First-principles data

formula  symmetry  case  theory  remark  result
SiClF₃* → SiF₃* + Cl* on the Si-terminated Mo₅Si₃(110) surface  -  -  r2SCAN+rVV10//rev-vdW-DF2  the same calculation in rev-vdW-DF2 missed its lab check  transition-state energy relative to the adsorbed reactant 0.56 eV; apparent activation barrier, referenced to the gas-phase reactant 0.25 eV
dissociative electron capture by gaseous AsHBr₂ to give AsHBr + Br⁻  -  -  B2GP-PLYP-D3(BJ)//ωB97X-D3(BJ)  not checked against measurements  reaction threshold energy from thermochemistry at 0 K -0.68 eV
CCN_ad → CN_ad + Cad step on the Al-terminated γ-TiAl(110) slab  -  -  rev-vdW-DF2  this method missed its lab check  transition-state energy relative to the adsorbed reactant 1.11 eV
pair of neutral As and Br atoms in vacuum  -  lowest-lying state found, unrestricted orbitals  scalar-relativistic r2SCAN  -  expectation value of the S² operator with the atoms 0.6 Å apart 6.01; expectation value of the S² operator with the atoms 0.7 Å apart 2.02; expectation value of the S² operator with the atoms 0.8 Å apart 2.01; expectation value of the S² operator with the atoms 0.9 Å apart 2.01; expectation value of the S² operator with the atoms 1 Å apart 2.01; expectation value of the S² operator with the atoms 1.1 Å apart 2.01
perovskite cell of 4 SrTiO₃ units with 1 of its titanium atoms replaced by zirconium  -  commensurately strained (001) thin film on LaNiO₃, film space group P4  DFT-LDA  not checked against measurements; for one orientation of the dopants  deformation energy vs. the unstressed lattice 125.3 meV per formula unit; ½(σ11 + σ22) in the film plane (positive when tensile) -11.0 GPa; misfit strain um (biaxial, um > 0 for tension) -3.82 %
amorphous indium-gallium oxide (3:1 In:Ga)  -  O atom (neighbours In at 2.06 Å (which has 6 O), In at 2.07 Å (6 O), In at 2.14 Å (4 O); 3.14 Å from the defect) at an O vacancy holding one H (charge 0; as H on metal; the missing O was bonded to 2 In and 1 Ga; nearest metals In at 2.0 Å, In at 2.1 Å, In at 3.4 Å, In at 3.5 Å and In at 3.7 Å)  HSE06 on r2SCAN geometries  a learned potential made the glass; this form is never the stable one in HSE06  s-like net spin within the atom's PAW radius 0.007 electrons; atomic p spin population (PAW sphere) 0.078 electrons
*CNH₂ → *CNH + *H over Cu(111)  -  -  rev-vdW-DF2  this method missed its lab check  transition-state energy relative to the adsorbed reactant 1.50 eV
gas-phase reaction SiHCl3 + HF → SiHFCl2 + HCl  -  -  r2SCAN-D4//PBE0-D3(BJ)  -  molar enthalpy of reaction, Δ_rH_m, at 298 K -51.1 kJ mol⁻¹
a single Ru adatom on two layers of pseudomorphic Cu on Co(0001)  -  -  r2SCAN+rVV10  not checked against measurements; the added element's arrangement is assumed  lowest hopping diffusion barrier 0.030 eV
In-substituted Al₀.₆₇Sc₀.₃₃N in the rocksalt structure (In cation-site fraction 2.08%)  -  zero stress, one Al₃₁Sc₁₆InN₄₈ special quasirandom structure (SQS)  r2SCAN+rVV10  -  cell volume divided by the number of cation sites 18.89 Å^3
alpha-quartz silicon(IV) oxide  P3₂21, #154  oxygen–oxygen defect pair (Oᵢ–Oᵢ), charge 0, C1 symmetry, local vibrational mode: the only one, mainly a stretch of O-O  r²SCAN  its lab check passed, but had no case like this  harmonic wavenumber shift Δν̃ of the doubly ¹⁸O-labeled defect relative to the ¹⁶O/¹⁶O defect -92.4 cm^-1
adsorbed BF₃ on Rh(211)  -  -  rev-vdW-DF2  this method missed its lab check  adsorption energy E_ads (negative = bound) -0.25 eV; formation energy referenced to gas-phase HF, BH₃ and H₂ -4.40 eV